Calculated properties

Q: What does WC give for BeCdSSe (space group Pmc2₁, #26)?
A: The calculated lowest direct bandgap is 1.802 eV.

Q: What does HSE06 hybrid DFT give for Tl₂TaSI₅ (space group I4mm, #107)?
A: The E_f is -0.73 eV per atom.